First-principles data

At the HSE06 ΔSCF on r2SCAN+rVV10 geometries level, a C atom (in C3H6O; bonded to 3 H and C; C-C 1.52 Å) of reacted acetone (inserted into a surface Si-O bond) on SiO$_{2}$ (amorphous, 4.1 surface OH per nm²) (coverage 0.69 per nm²) (remark: not checked against measurements; one small patch, and a learned potential made the glass; the surface is metastable, as it has a lower form; other products may be lower) shows a core-level C 1s binding-energy shift (relative to C bonded to 3 H and C in gaseous acetone) of -0.36 eV.

At the RPBE ΔSCF on r2SCAN+rVV10 geometries level, a Ru atom (bonded to 7 C) of intact adsorbed tricarbonyl(2,3-dimethylbutadiene)ruthenium on Mo(110) slab with a p(2×1) array of O adatoms in threefold-coordinated hollows (½ monolayer) (coverage 0.89 per nm²) (remark: not checked against measurements; at best metastable, as a reacted form is lower; less sure for a transition metal in a compound) shows a core-level Ru 3d5/2 binding-energy shift (relative to Ru bonded to 7 C in gaseous Ru(dmbd)(CO)3, after adding the adsorbate-free surface's work function) of -1.67 eV.

According to r2SCAN, a Zn atom (neighbours O at 1.98, 2.05, 2.09 and 2.33 Å; H at 1.74 Å; nearest metal In at 3.10 Å; 1.74 Å from the defect) at interstitial H (charge -1; as H on metal; nearest metals Zn at 1.7 Å, In at 2.0 Å, Zn at 2.1 Å, Ga at 2.7 Å and Ga at 3.4 Å) in amorphous InGaZnO4 (cooled at 270 K/ps) (remark: such values missed their lab check; a learned potential made the glass; usually not the lowest form at this charge; the sign means little, as η is near 1) has a zinc-67 quadrupolar coupling C_Q of -19.8 MHz and an EFG asymmetry parameter η of 0.97.

At the rev-vdW-DF2 level, SiCl$_{3}$I on Si-terminated TaSi$_{2}$(10$\bar{1}$2) (remark: this method missed its lab check on binding energies) shows a Gibbs adsorption energy within the harmonic approximation at 200 °C and 10 Pa of 0.79 eV, a Gibbs adsorption energy within the harmonic approximation at 300 °C and 10 Pa of 1.05 eV and a Gibbs adsorption energy within the harmonic approximation at 400 °C and 10 Pa of 1.30 eV.

At the r2SCAN level, a Ti-for-Si substitution paired with a native C interstitial (Ti$_\text{Si}$–C$_\text{i}$) in 4H-silicon carbide in P6$_{3}$mc (4H polytype, charge 0, Cs symmetry, local vibrational mode: the highest of 3, mainly a stretch of C-C) shows a Δω$_{harm}$ (¹²C→¹³C at defect C) of -34.3 cm⁻¹ and a change in harmonic wavenumber when one carbon-12 atom 1.34 Å from the defect's carbon is replaced by carbon-13 of -24.5 cm⁻¹.

At the r2SCAN+rVV10 level, the reaction Mo(C6H6)2 → Mo(C6H6)* + C6H6 on a-HfO$_{2}$ with an OH site density of 6.7 sites/nm² (1.19 nm² cell) (remark: this method missed its lab check on barriers; a lower path may exist; a structure isn't fully relaxed; one patch of a glass that a learned potential made; the saddle covers only part of the step; the saddle may be that of another motion) shows an E$_{TS}$ relative to the separated reactants of 0.50 eV.

According to r2SCAN+rVV10, SiMe3Cl adsorbed on Si(100)-(2×1), with one OH and one H on each dimer, and every OH on the same side of the row (coverage 0.85 per nm², intact) has an E$_{def}$,surf of 0.17 eV, an E(adsorbate in adsorbed geometry) − E(relaxed free adsorbate) of 0.03 eV, an E$_{int}$ between the deformed adsorbate and surface of -0.67 eV and an E$_{c}$^nl contribution to E$_{ads}$ of -0.27 eV.

According to r2SCAN on r2SCAN+rVV10 geometries, an F atom (bonded to C; one of 2 alike) of intact adsorbed CF2 on Al$_{2}$O$_{3}$ (amorphous, 7.2 surface OH per nm²) (coverage 0.90 per nm²) (remark: one small patch, and a learned potential made the glass; the surface is metastable, as it has a lower form; at best metastable, as a reacted form is lower; a bond of the surface opens) has a net Bader charge of the fluorine atom in the ground state of -0.68 e, a QTAIM charge of F in the presence of the core hole, including the hole's charge of 0.05 e, a ΔN$_{Bader}$ of the adsorbate (core-hole state minus ground state, overestimates charge transfer) of 0.24 and an initial-state F 1s CLS range over like atoms (max − min) of 0.26 eV.

According to optB88-vdW//rev-vdW-DF2, COOH* → CO* + OH* on Ru(10$\bar{1}$1) (remark: the same calculation in rev-vdW-DF2 missed its lab check) has an intrinsic activation energy of the surface step, from the adsorbed reactant of 0.47 eV.

At the a collision-limit estimate on CCSD(T)//PBE0-D3(BJ) level, the gas-phase reaction AlH → Al + H (remark: not checked against measurements) shows a log10 of the upper-bound first-order rate constant (s⁻¹) in the high-pressure limit at 200 °C of -17.8, a log10 of the upper-bound first-order rate constant (s⁻¹) in the high-pressure limit at 300 °C of -12.0 and a log10 of the upper-bound first-order rate constant (s⁻¹) in the high-pressure limit at 400 °C of -7.9.

At the r2SCAN level, Ge on Si's site next to a vacancy of N in β-Si3N4 in P63/m (charge -1, on the N site with 3 Si at 1.73 to 1.74 Å) (remark: such values missed their lab check) shows an initial-state shift in N 1s core-electron binding energy (ΔCEBE) from its perfect-crystal value, for a single atom 3.1 Å from the defect center of -0.35 eV, an initial-state shift in N 1s core-electron binding energy (ΔCEBE) from its perfect-crystal value, for a single atom 3.5 Å from the defect center of -0.70 eV and an initial-state shift in N 1s core-electron binding energy (ΔCEBE) from its perfect-crystal value, for a single atom 3.8 Å from the defect center of -0.88 eV.

According to HISS, amorphous indium zinc oxide (In:Zn = 1:1) with self-trapped holes forming a peroxide defect of charge +2 (on atoms within a few Å of an O site at the top of the valence band, originally bonded to Zn at 1.90 Å, Zn at 1.92 Å, In at 2.13 Å) (remark: a learned potential made the glass; not checked against measurements, and a related check on crystals missed; a single hole may be bound too weakly; one site in one model; includes a lasting rearrangement of the glass) has a defect correlation energy U_eff of -1.13 eV.

At the ωB97X-D3(BJ) level, the gas-phase abstraction Al(CH3CH(CH3)O)(CH3)2 + OH → Al(CH3CH(CH2)O)(CH3)2 + H2O shows a ΔS of reaction at 1 bar and 298 K of 5.5 J/(mol K) and a zero-point energy correction to the reaction enthalpy of -5.5 kJ mol⁻¹.